Formula, Space group, Case, Theory, Remark, Surface energy [J/m²]
CaPtAs (calcium platinum arsenide), Pmc21, "(1 1 0) facet, 3.9 Å film", DFT-LDA, doubtful: it includes the strain energy of another functional's geometry, 0.9
Ni3P (nickel phosphide), Cmcm, "(0 0 1) facet, 13.1 Å film", PET-OMat-S (machine-learned potential), -, 1.9